We ran DFT-LDA on HfMoN2 (space group P-6m2) (-3% uniaxial strain along [1-100]) and found that its calculated Eg is 0.00 eV.